EAM (force field) predicts that CoAu<sub>2</sub>Cu (space group C2/m) (P = 3 GPa) has a volume of 14.1 Å³ per atom.
PBE+U gives trirutile Ta<sub>2</sub>CrO<sub>6</sub> (space group P4<sub>2</sub>/mnm) a formation energy of -3.05 eV per atom.